DFT (r2SCAN) predicts that Sc₁₆Al₅N₁₂ (Pmma) has an E_f of -1.69 eV per atom.

DFT (r2SCAN) gives TiCoGe (Pnma) an E_f of -0.57 eV per atom.

r2SCAN+rVV10 gives In₂IBr (Amm2) an E_f of -0.62 eV per atom.

r2SCAN+rVV10 gives MnCr₂O₅ (Cmcm) an E_f of -2.25 eV per atom.

r2SCAN+U predicts that K₂CuV₂O₈ (P2₁) has an E_f of -1.88 eV per atom.

DFT (r2SCAN) predicts that Li₃AlO₃ (C222₁) has an E_f of -2.47 eV per atom.

HSEsol gives NaLi₃Mg₂Ge₂Se₈ (P1) an E_f of -1.00 eV per atom.

DFT (r2SCAN) predicts that TiV2Tc3 (P-3m1) has an E_f of -0.49 eV per atom.

As measured, Be2SiO4 (trigonal, R-3) has a formation enthalpy of -2146 kJ/mol (298 K). hybrid DFT (HSE06) predicts that Be2SiO4 (Cc) has an E_f of -2.83 eV per atom.

r2SCAN+rVV10 predicts that K₆Ga₁₃Ge₁₃As₈ (F4̄3m) has an E_f of -0.29 eV per atom.

r2SCAN+rVV10 predicts that CdZn3Sb2N6 (P21) has an E_f of 0.05 eV per atom.

DFT (r2SCAN) predicts that CaGe2O5 (Pbam) has an E_f of -2.29 eV per atom.

DFT (r2SCAN) gives K₂TiO₂(O₂) (C2/c) an E_f of -2.26 eV per atom.

DFT (r2SCAN) predicts that Cs11La13N2Se3S20 (Pm) has an E_f of -2.09 eV per atom.

DFT-PBEsol gives La2Be30Si3 (P-6) an E_f of -0.08 eV per atom.

r2SCANh gives Cu16ZnGa15Se16S15At (P1) an E_f of -0.67 eV per atom.

DFT (r2SCAN) gives Heusler ScPd2Al (Fm-3m) an E_f of -0.96 eV per atom.

hybrid DFT (HSE06) predicts that LaBiO3 (Pnma) has an E_f of -2.21 eV per atom.

r2SCAN+rVV10 predicts that Li₂SrAl₂O₂N₂ (P4₂/m) has an E_f of -2.08 eV per atom.

DFT (r2SCAN) predicts that Heusler Cu₂TiAl has an E_f of -0.34 eV per atom.

DFT (r2SCAN) predicts that Na3LiF4 (Pm-3m) has an E_f of -2.95 eV per atom.

r2SCAN+rVV10 predicts that BaPo (Fm3̄m) has an E_f of -1.86 eV per atom.

r2SCAN+rVV10 gives BiMo₂O₇(O₃) (P2₁/m) an E_f of -1.48 eV per atom.

r2SCANh predicts that PdTi7Si16O48 (P2) has an E_f of -3.00 eV per atom.